Simulation summary

LaF3 (0001), reaction La* + 3 F* + TMEDA(g) → La vacancy + LaF3(TMEDA)(g) (TMEDA = tetramethylethylenediamine) at a top La atom (originally bonded to 9 F), periodic surface cell, 1.33 nm² in area by RPBE//r²SCAN+rVV10 (remark: not checked against measurements) → net reaction energy per atom removed 1.98 eV
Cs + Ta system (two neutral atoms in free space), lowest state found, E(AB) − E(A) − E(B) by scalar-relativistic Hartree-Fock (remark: not checked against measurements; lacks spin-orbit coupling, which matters here) → V(r = 1.2 Å) 147.4 eV, V(r = 1.3 Å) 101.5 eV, V(r = 1.4 Å) 70.10 eV, V(r = 1.5 Å) 48.45 eV, V(r = 1.6 Å) 33.80 eV, V(r = 1.8 Å) 16.77 eV
zirconium trialuminide [Pm-3m], randomly distributed Zr vacancies, c = 5.8/100 per lattice site, or 23% relative to Zr sites only by DFT (PBEsol) → typical nearest-neighbor distance d(Zr–Zr) 4.01 angstrom, typical separation of Zr from its nearest Al neighbour 2.84 angstrom, typical nearest-neighbor distance d(Al–Al) 2.78 angstrom
Cu [Fm-3m], Fe on Cu's site at the extrinsic stacking fault on (111) by r2SCAN meta-GGA (remark: this method missed its lab check; an electronic state is unsure) → change in fault energy per 1% of sites, estimated for a dilute random solid solution 1.4 mJ/m²
H2O adsorbed on bare monoclinic WO3(001), coverage 0.92 per nm², intact by r²SCAN+rVV10 → d_min(O_ads-W_surf) 2.29 angstrom, shortest H-bond length, O-H···O, measured from the adsorbate's H to the acceptor O 1.93 angstrom, largest-magnitude change in O-H bond length on adsorption (signed) 0.016 angstrom
amorphous Ga-Zn-O with Ga:Zn = 1:5, O atom (bonded to 1 Ga and 3 Zn at 1.86 to 2.23 Å), pristine structure from quench run 2 by r2SCAN meta-GGA (remark: such values missed their lab check; a learned potential made the glass) → ¹⁷O QCC (C_Q) -1.46 MHz, quadrupolar asymmetry 0.63
beta-gallium oxide, Au_Ga, charge 0, on the Ga site with 6 O at 1.94 to 2.07 Å, atom: Au with 6 O at 2.00 to 2.49 Å, part of the defect by r²SCAN ΔSCF (remark: such values missed their lab check, which had only other elements; the frozen core may make Au's shifts too large) → initial-state contribution to the Au 4f core-level shift relative to substitutional Au on the Ga site in charge state -2 3.22 eV
one N atom replacing one O atom in amorphous In-Ga-Zn oxide (In:Ga:Zn atomic ratio 3:1:2), oxygen position formerly bound to one gallium (1.95 Å) and three indium atoms (2.08, 2.19, 2.27 Å) by r2SCAN meta-GGA (remark: a learned potential made the glass; not checked against measurements, and a related check on crystals missed; one site in one model) → trap level E_t − E_v (−/+) 0.76 eV
the reaction Mo((CH3)3CN)2(N(CH3)2)2(NH3)* → Mo((CH3)3CN)2(N(CH3)2)(NH3)* + N(CH3)2* on Mo/N-terminated β-Mo2N(001) by optB88-vdW//rev-vdW-DF2 (remark: this method puts whole depositions too far uphill; the program warned about an electronic state) → energy change of the surface reaction, each species adsorbed on its own -0.42 eV
Ge-Si bond oxidation in an aqueous medium with H2O2 as the oxidizing agent (SiGe represented by a Ge(SiH3)(OH)2-SiH3 cluster), 1 further explicit water, etchant at 1 mol/L, multistep oxidation by ωB97M-V/SMD//B3LYP-D4 (remark: this method missed its lab check) → ΔE_elec of the product complex vs. separated reactants -499.9 kJ/mol
gaseous TaCl4(NC4H8)⁺, doublet, cation of: tetrachloro(pyrrolidino)tantalum by ωB97X-D3(BJ) → zero-point vibrational energy 3.389 eV
amorphous SiO2 with 4.1 OH per 100 Å² of surface, reaction O-H* + MoCl5 → O-MoCl4* + HCl at a full inhibitor layer of dichlorodimethylsilane (bound by SiMe2Cl2 + H* → SiC2H6Cl* + HCl; 2.8 per nm²), less one molecule per cell,, in-plane cell area 1.45 nm², pressure of the gas 10 Pa by transition-state theory on r²SCAN+rVV10 (remark: not checked against measurements; one patch of a glass that a learned potential made; the slab has a lower form; with estimated vibrations) → log10 k_des (k_des in s⁻¹) for the gaseous product at 400 °C 12.9, log10 of the probability of reaction per gas-surface collision at 400 °C -6.9
elementary step cyclo[CH2CH2CH2CH2CHCH]* → cyclo[CH2CH2CH2CHCHCH]* + H* on the N/Ti-terminated TiN(100) surface by RPBE//rev-vdW-DF2 → transition-state energy relative to the gas-phase reactant 1.87 eV
gaseous WOCl4(OH2), name: aquatetrachlorooxotungsten by ωB97M-V without VV10//ωB97X-D3(BJ) (remark: not checked against measurements) → static isotropic electronic polarizability α_iso 17.0 Å3
HCOOH* → HCOO* + H* on Mo(110) precovered with 6.2 O/nm², slab area 1.12 × 10⁻¹⁴ cm² per cell by harmonic transition-state theory on rev-vdW-DF2 (remark: this method missed its lab check on clean surfaces' barriers; the barrier may be too high, as the path starts above the reactants' lowest state) → log10 of the reverse reaction rate per site in s⁻¹ at unit coverages and 300 °C 0.1
gas-phase reaction BF3(NHMe2) → BF3 + HNMe2 by a collision-limit estimate on CCSD(T)//PBE0-D3(BJ) (remark: not checked against measurements) → log₁₀ of the upper-bound high-pressure-limit rate coefficient in s⁻¹ at 200 °C 5.6, log₁₀ of the upper-bound high-pressure-limit rate coefficient in s⁻¹ at 300 °C 7.8, log₁₀ of the upper-bound high-pressure-limit rate coefficient in s⁻¹ at 400 °C 9.4
amorphous SiBCN with 8 at.% H (Si28B24N54C8H10 model), reaction B-C + HF → B-F + H-C of one molecule with one B-C bond, for a single 1.55 Å bond selected for its low transition-state energy, attacked B coordinated by 2 N and 1 C, leaving C by 3 B and 1 Si at 93°, 99° and 105° to that bond by transition-state theory on r²SCAN+rVV10 (remark: not checked against measurements; the glass is a bond-switching model; no tunnelling or back reaction) → log10(A/s⁻¹) at 25 °C (ZPE term included in A) 13.9, log10(A/s⁻¹) at 400 °C (ZPE term included in A) 12.9, log10(A/s⁻¹) at 900 °C (ZPE term included in A) 12.7
pristine anatase TiO2(101), ordered monolayer of the carboxylic acid C5H10O2 (R-COOH → RCOO* + H*, R = butyl, H* on a surface anion) by r²SCAN+rVV10 on rev-vdW-DF2 geometries (remark: not checked against measurements; a small difference, which magnifies errors) → incremental reaction energy per added molecule (2.58 → 3.45 nm⁻², negative if exothermic) -1.5 eV
fluorinated bixbyite In2O3(111), with 3.4 F per nm², reaction In* + 3 F* + H2(g) → In vacancy + InHF2(g) + HF(g) at a top In atom (originally bonded to 3 O and 3 F), 1.78 nm² cell by r²SCAN+rVV10 (remark: this method missed its lab check on which materials etch) → net reaction energy per atom removed 6.73 eV
gaseous RuCl2(NH2), name: amidodichlororuthenium by ωB97X-D3(BJ) → distance between the central Ru atom and a coordinating Cl atom 2.210 angstrom, internuclear separation R(Ru–N) 1.799 angstrom, θ(Cl–Ru–Cl) 126 degrees, Cl–Ru–N valence angle 117 degrees
gas-phase abstraction Ru(EtCp)2 + CH3 → Ru(cyclo[C(CHCH3)CHCHCHCH])(EtCp) + CH4 by transition-state theory with Eckart tunneling on ωB97M-V//ωB97X-D3(BJ) (remark: not checked against measurements) → log10 of the ratio of reaction rate to collision rate at 100 °C in the high-pressure limit -9.2, log10 of the ratio of reaction rate to collision rate at 200 °C in the high-pressure limit -8.2, log10 of the ratio of reaction rate to collision rate at 300 °C in the high-pressure limit -7.5, log10 of the ratio of reaction rate to collision rate at 400 °C in the high-pressure limit -6.9
β-Si3N4(0001) surface with 6.0 NH2/nm² and 6.0 NH/nm², reaction N-Ta(NtBu)(NEt2)2* + NH3 → N-Ta(NtBu)(NH2)(NEt2)* + HNEt2 (co-reactant's ligand exchange; following N-H* + Ta(NtBu)(NEt2)3 → N-Ta(NtBu)(NEt2)2* + HNEt2; the grafted Ta is bonded to one NH of the surface), slab model with a 1.50 nm² lateral cell by transition-state theory on r²SCAN+rVV10 (remark: this method missed its lab check on barriers) → log10 of the number of barrier crossings per second per free site from the gas at 1 Torr, 100 °C -3.5, log10 of the number of barrier crossings per second per free site from the gas at 1 Torr, 200 °C -2.3, log10 of the number of barrier crossings per second per free site from the gas at 1 Torr, 300 °C -1.5, log10 of the number of barrier crossings per second per free site from the gas at 1 Torr, 400 °C -0.9, log10 of the surface reaction rate constant in s⁻¹, starting from the adsorbed state, at 100 °C 1.1, log10 of the surface reaction rate constant in s⁻¹, starting from the adsorbed state, at 200 °C 3.7
bare Cu(111) versus amorphous SiO2 with 4.1 OH per nm², initial uptake of bis(cyclopentadienyl)cobalt after the inhibitor acetylacetone (enol) (100 Pa; a layer with a one-molecule gap in each cell wherever it stays), precursor at 10 Pa by transition-state theory on rev-vdW-DF2//r²SCAN+rVV10 (no better than guessing on published processes) (remark: this method missed its lab check on sticking probabilities; first steps on ideal surfaces, not a film's selectivity; one patch of a glass that a learned potential made; the slab has a lower form; this approach missed its lab check on selectivity; uptake on Cu(111) is rough) → log10 of the uptake selectivity for Cu(111) over SiO2 (ratio of rates) at 150 °C 6.7, log10 of the uptake selectivity for Cu(111) over SiO2 (ratio of rates) at 250 °C 4.2, log10 of the uptake selectivity for Cu(111) over SiO2 (ratio of rates) at 350 °C 2.6
W–O bond-breaking step in the wet etching of WO3 (modeled by the WO2(OH)-OWO2OH cluster) by CH3COOH(aq), extra explicit waters: 3, etchant: 1 M, path: new group binds to the metal first by ωB97M-V/C-PCM//B3LYP-D4 (remark: this method missed its lab check; rough, as its top isn't a saddle; the metal has fewer neighbors than in many solids, so may react far more easily than its film; the metal may hold too few waters; ωB97M-V's barriers on metals are below measured ones; forms with a further bridge, which can be much lower, were left out) → ΔG‡(25 °C, largest rise from reactants or any earlier minimum) 64.7 kJ/mol, per-bond log10 TST rate (rate in s⁻¹) for 1 M etchant at T = 25 °C 1.5